DFT results

melilite-type Ba2CuGe2O7, P incorporated on the O sublattice (next to 2 Ge), 1 in 28 by r2SCAN+rVV10 -> net spin magnetic moment per cell 5 μ_B, maximum spin magnetic moment on a single atom 0.682 μ_B
hexagonal GaLaRh (P6_3/mmc), (11-20)-oriented surface, 6.5 Å film by PET-OMAD-S (machine-learned potential) (remark: doubtful: the cell's symmetry or starting geometry may have kept it from a lower structure) -> γ_surf 1.2 J m⁻²
rhombohedral HgMg2Se5Zn2 (R3m), (11-20)-oriented surface, 4.1 Å film by DFT-HSE06 -> E_vac − E_VBM 6.4 eV
VMoC (P3m1), Re substituting for Mo, 16.7% Re by vdW-DF -> N(E) within ~0.4 eV of E_F 0.506 states/eV per atom
trigonal Cd2MgS6Zn3 (P31m) by DFT-HSE06 -> length of lattice vector a 6.865 angstrom, unit-cell parameter c 6.527 angstrom, density ρ 3.974 g/cm^3, avg. NN distance r_NN 2.392 angstrom, shortest nearest-neighbor distance 2.346 angstrom
monoclinic GeSe6Sn5 (C2/m), (010)-oriented surface, 18.7 Å film by WC (remark: doubtful: it includes the strain energy of another functional's geometry) -> γ_surf 0.5 J m⁻²
trigonal Ge2S3Se5Sn2 (P3m1), In incorporated on the Sn sublattice (next to 6 Se), 1 in 6 by r2SCAN+D3(BJ) -> ΔE_sub 0.3 eV
Ru5Co (P-3m1), Cu substituting for Co, 25% Cu by PBEsol+DMFT -> largest local d moment surviving at long times in the paramagnet 0.628 μ_B, largest unscreened (instantaneous) d-shell local moment 1.641 μ_B